DFT results

| Crystal | Space group | Functional | Remark | top zone-centre optical mode [cm-1] |
|---|---|---|---|---|
| monoclinic PbTi₁₀Si | No. 12 | SevenNet-0 (machine-learned potential) | doubtful: it relaxed to a cell whose proportions differ from the given one's by over 8%; without LO-TO splitting | 245 |
| orthorhombic ordered FrRb₃Te₁.₅Se₀.₅ | No. 42 | PBEsol | without LO-TO splitting | 94 |